formula  system  method  remark  binding energy (positive if bound) relative to interstitial F 7.2 Å into the bixbyite In2O3 (Fermi level at the VBM of bixbyite In2O3) [eV]
near-interface O vacancy with F incorporated in an amorphous Al2O3/bixbyite In2O3(001) stack  located in bixbyite-type In2O3 at a distance of 4.7 Å from interface 1  HSE06  one site in one model; not checked against measurements  3.30